Simulation summary

When Zn5Zr4Ca (P4/mmm, No. 123) is calculated with vdW-DF-C09, the density of states within about 0.2 eV of the Fermi energy is 0.485 states/eV per atom.

We ran HSE06 on W2Ti (I4/mmm, No. 139) and found that its density of states within about 0.2 eV of the Fermi energy is 0.816 states/eV per atom and its mean carrier speed at the Fermi energy is 4.914 10⁵ m/s.

When HfLa4As5 (100) (I4, No. 79) (film thickness 9.4 Å) is calculated with HSE06, the density of states within about 0.2 eV of the Fermi energy is 0.310 states/eV per atom.

We ran r²SCAN on Zn5Cu4Rh (101) (P4/mmm, No. 123) (film thickness 5.8 Å) and found that its density of states within about 0.2 eV of the Fermi energy is 0.391 states/eV per atom.

We ran OFR2 on RuTa5 (100) (C2/m, No. 12) (film thickness 19.4 Å) and found that its density of states within about 0.2 eV of the Fermi energy is 0.852 states/eV per atom.

When Al3AgY4 (110) (P4/mmm, No. 123) (film thickness 10.0 Å) is calculated with PBEsol, the density of states within about 0.2 eV of the Fermi energy is 0.708 states/eV per atom.

When SnGa3Pd (010) (P21/m, No. 11) (film thickness 5.8 Å) is calculated with r²SCAN+SOC (remark: doubtful), the density of states within about 0.2 eV of the Fermi energy is 0.372 states/eV per atom.

When MnInScSe3 (110) (Cmcm, No. 63) (film thickness 11.1 Å) is calculated with r²SCAN (remark: not the ground state), the density of states within about 0.2 eV of the Fermi energy is 0.091 states/eV per atom, the spin polarization P close to the Fermi level is -46.54 % and the largest local magnetic moment (spin contribution) is 4.223 μB.

When the (110) surface of Au4Al3 (I4/mmm) (12.2 Å film) is calculated with HSE06 (remark: doubtful), the density of states within about 0.2 eV of the Fermi energy is 0.273 states/eV per atom.

We ran optB88-vdW on Co2PdGe2 (P4/mbm, No. 127) and found that its density of states within about 0.2 eV of the Fermi energy is 0.573 states/eV per atom.

We ran PBEsol on ZnAu4 (10-11) (R-3m, No. 166) (film thickness 5.0 Å) and found that its density of states within about 0.2 eV of the Fermi energy is 0.315 states/eV per atom.

We ran vdW-DF2 on Mo3WNb (100) (I4mm, No. 107) (film thickness 11.1 Å) and found that its density of states within about 0.2 eV of the Fermi energy is 0.948 states/eV per atom.

We ran r²SCAN on a (110)-oriented slab of GaIrRuCr (approximately 10 Å thick) (remark: not the ground state) and found that its density of states within about 0.2 eV of the Fermi energy is 0.423 states/eV per atom, its spin polarization P close to the Fermi level is 21.32 % and its largest local magnetic moment (spin contribution) is 2.915 μB.

When RhMnTiHf (110) (P4mm, No. 99) (film thickness 10.9 Å) is calculated with PBEsol, the density of states within about 0.2 eV of the Fermi energy is 0.780 states/eV per atom, the spin polarization P close to the Fermi level is -45.92 % and the largest local magnetic moment (spin contribution) is 1.885 μB.

We ran HSE12s on AgAuSc (P4/mmm, No. 123) and found that its density of states within about 0.2 eV of the Fermi energy is 0.285 states/eV per atom.

When Al2NbHf3 (11-20) (P-3m1, No. 164) (film thickness 9.5 Å) is calculated with r²SCAN, the density of states within about 0.2 eV of the Fermi energy is 0.777 states/eV per atom.

We ran EV93 on the (0001) surface of ScAl2Si2 (P-3m1) (18.5 Å film) and found that its density of states within about 0.2 eV of the Fermi energy is 0.427 states/eV per atom.

When TaCoNiSi3 (R3m) is calculated with r²SCAN, the density of states within about 0.2 eV of the Fermi energy is 0.169 states/eV per atom.

We ran PBEsol on a (100)-oriented slab of SnScSr (ca. 7 Å thick, in the ordered crystal's own setting, outermost Sc sites occupied by Zr) and found that its density of states within about 0.2 eV of the Fermi energy is 1.420 states/eV per atom.

When the (11-20) surface of Rh3Co4 (R-3m) (5.2 Å film) is calculated with GAM, the density of states within about 0.2 eV of the Fermi energy is 1.159 states/eV per atom, the spin polarization P close to the Fermi level is -72.74 % and the largest local magnetic moment (spin contribution) is 2.092 μB.

When a (100) film of YZrGe (about 8 Å thick (on the ordered crystal's own axes), with Dy for the outermost Y) is calculated with PBEsol, the density of states within about 0.2 eV of the Fermi energy is 2.142 states/eV per atom, the spin polarization P close to the Fermi level is -51.98 % and the largest local magnetic moment (spin contribution) is 4.618 μB.

When the (001) surface of Ta (Im-3m) (11.5 Å film) is calculated with r²SCAN+SOC, the density of states within about 0.2 eV of the Fermi energy is 0.949 states/eV per atom.

We ran r²SCAN+SOC on the (110) surface of TaAu2Cu (P4mm) (6.1 Å film) and found that its density of states within about 0.2 eV of the Fermi energy is 0.631 states/eV per atom.

We ran HSE06 on InPd2Ti2 (100) (P4/mbm, No. 127) (film thickness 7.4 Å) and found that its density of states within about 0.2 eV of the Fermi energy is 0.646 states/eV per atom.